Within PBE0@PBE, In2Ga3Al3N8 [Pm] (+1% biaxial strain in the (100) plane, other dimensions held) is found to have a calculated smallest direct gap of 3.231 eV. Within r²SCAN, HfZr2TiN4 [Pmm2] (+2% uniaxial strain along [100]) is found to have a DOS near E<sub>F</sub> (about ±0.2 eV) of 0.276 states/eV per atom, a strain energy E<sub>s</sub> of 5.982 meV atom⁻¹ and a uniaxial stress (+ tensile, − compressive) of 8.562 GPa. Within GLLB-SC, monoclinic Pb<sub>6</sub>SeTe<sub>5</sub> [P2/m, No. 10] (remark: doubtful) is found to have an electron effective mass of 0.15 m_0. Within PBE, rhombohedral CoPtSi<sub>4</sub> [R-3m, No. 166] is found to have a mean atomic volume of 14.5 Å^3/atom. orthorhombic AgK<sub>2</sub>Sb [Cmcm, No. 63] was studied in WC, where its m<sub>h</sub>* (harmonic average over directions) equals 1.299 m_0. Within LDA, PbZrO3 [Amm2] (+2% biaxial strain in the (001) plane, other dimensions held) is found to have a calculated electronic band gap of 2.51 eV. orthorhombic Cu<sub>3</sub>Rh [Cmmm, No. 65] (under biaxial strain of -1.5% in the (001) plane) was studied in PBEsol (remark: without LO-TO splitting), where its maximum zone-center phonon frequency (no LO-TO splitting) equals 291 1/cm. GeBiSbS4 [I-4m2] was studied in SCAN (remark: doubtful: it includes the strain energy of another functional's geometry), where its E<sub>f</sub> equals -0.16 eV per atom. trigonal Al<sub>2</sub>F<sub>9</sub>Fe [P-3m1, No. 164] (under biaxial strain of +2% in the (0001) plane) was studied in PBE, where its largest single-site spin moment (m<sub>max</sub>) equals 4.185 μ_B and its direction-averaged in-plane stress σ<sub>ip</sub> (positive for tension) equals 3.076 GPa. Measurements on Mg0.5Zn0.5O (alloy) find a band gap of 4.5 eV (film). MgZnO2 [P3m1] (-3% biaxial strain in the (10-10) plane, other dimensions held) was studied in r²SCAN+D4, where its calculated electronic band gap equals 3.33 eV. Within PBEsol, rock-salt NV (remark: without LO-TO splitting) is found to have a maximum zone-center phonon frequency (no LO-TO splitting) of 394 1/cm. trigonal Fe<sub>2</sub>NiPd [P3m1, No. 156] (pressure: 5 GPa) was studied in PBEsol, where its unit-cell parameter a equals 2.563 Å, its unit-cell edge length c equals 8.320 Å, its volumetric mass density equals 9.708 g/cm3, its mean nearest-neighbour (NN) spacing equals 2.492 Å, its min. Pd–1NN distance equals 2.563 Å and its largest Pd–ligand distance in the first coordination shell equals 2.623 Å. Within SevenNet-l3i5 (machine-learned potential), ScSn2TaO6 [Pmm2] is found to have a mean atomic volume of 14.2 Å^3/atom. Within r²SCAN, tetragonal InN<sub>3</sub>Sc<sub>2</sub> [P4/mmm, No. 123] (uniaxial strain ε = +1.5% along [001]) is found to have a strain energy E<sub>s</sub> of 2.161 meV atom⁻¹ and a uniaxial stress (+ tensile, − compressive) of 3.797 GPa. Within PBE, hexagonal AgAuCu<sub>2</sub>In<sub>2</sub> [P-6m2, No. 187] is found to have a unit-cell parameter a of 4.703 Å, a unit-cell edge length c of 5.664 Å, a volumetric mass density of 10.13 g/cm3 and a mean nearest-neighbour (NN) spacing of 2.713 Å. ThIr5 [P6/mmm] was studied in r²SCAN, where its DOS near E<sub>F</sub> (about ±0.2 eV) equals 0.985 states/eV per atom. Within r²SCAN, LaYCu2Sb4 [P4mm] (-2.4% uniaxial strain along [100]) is found to have a calculated electronic band gap of 0.00 eV. Within rev-vdW-DF2, CdZnO2 [P4/mmm] (at 1 GPa) is found to have a DOS near E<sub>F</sub> (about ±0.2 eV) of 0.084 states/eV per atom. trigonal Cd<sub>2</sub>MgNiO<sub>4</sub> [P3m1, No. 156] was studied in SevenNet-0 (machine-learned potential), where its Hill-averaged shear modulus G<sub>H</sub> equals 20.72 GPa, its Young's modulus (Voigt–Reuss–Hill average) equals 57.84 GPa, its stiffness matrix element C11 equals 122.8 GPa, its stiffness matrix element C12 equals 78.87 GPa, its stiffness matrix element C13 equals 80.56 GPa and its stiffness matrix element C33 equals 110.0 GPa. Zr2Ag [I4/mmm] (+2% uniaxial strain along [100]) was studied in LDA (VWN), where its DOS near E<sub>F</sub> (about ±0.2 eV) equals 0.604 states/eV per atom and its mean Fermi speed equals 4.048 10⁵ m/s. Within PBE+U, trigonal F<sub>18</sub>Na<sub>6</sub>Ti<sub>2</sub>V [P-3m1, No. 164] is found to have a mean atomic volume of 14.2 Å^3/atom. Within PET-OMat-S (machine-learned potential), monoclinic IrNiPt<sub>2</sub>Si<sub>4</sub> [Pm, No. 6] is found to have a bulk modulus of 184 GPa. Within SevenNet-0 (machine-learned potential), InGa4Al3N8 [Cm] (remark: without LO-TO splitting) is found to have a maximum zone-center phonon frequency (no LO-TO splitting) of 720 1/cm. tetragonal CoNi<sub>3</sub>Si<sub>8</sub> [P4/mmm, No. 123] (under biaxial strain of +1% in the (001) plane) was studied in GFN1-xTB (tight binding), where its mean atomic volume equals 14.6 Å^3/atom. A nanosheet of ordered Mo<sub>0.75</sub>W<sub>0.25</sub>S<sub>2</sub> (+1.6% in-plane biaxial strain) was studied in PBEsol, where its electron affinity (EA) equals 4.41 eV. Within PBE, orthorhombic CaCdO<sub>4</sub>Zn<sub>2</sub> [Amm2, No. 38] is found to have a mean atomic volume of 15.5 Å^3/atom. CdZn2S3 [P3m1] was studied in HSE06@PBE, where its calculated smallest direct gap equals 2.449 eV. As measured, unstrained O3SrTi (perovskite) has a band gap of 3.2 eV (approximate value). orthorhombic O<sub>3</sub>SrTi [Amm2, No. 38] (under biaxial strain of -1% in the (010) plane) was studied in HSEsol, where its calculated electronic band gap equals 3.40 eV. Within AM05, monoclinic HfMoSi<sub>6</sub>Ta [P2, No. 3] (under biaxial strain of +2.4% in the (100) plane) is found to have a DOS near E<sub>F</sub> (about ±0.2 eV) of 0.310 states/eV per atom. Pd was studied in revTPSS, where its DOS near E<sub>F</sub> (about ±0.2 eV) equals 2.080 states/eV per atom and its mean Fermi speed equals 2.963 10⁵ m/s. Within MACE-MPA-0+D3(BJ) (machine-learned potential), orthorhombic MgO<sub>3</sub>Zn<sub>2</sub> [Cmc2<sub>1</sub>, No. 36] (Cmc21-type order, 56% pairs of dissimilar atoms) is found to have a mean atomic volume of 12.0 Å^3/atom. GaHg [P213] (+1% uniaxial strain along [001]) was studied in PET-OMAD-S (machine-learned potential), where its strain energy E<sub>s</sub> equals -4.962 meV atom⁻¹ and its uniaxial stress (+ tensile, − compressive) equals -1.142 GPa.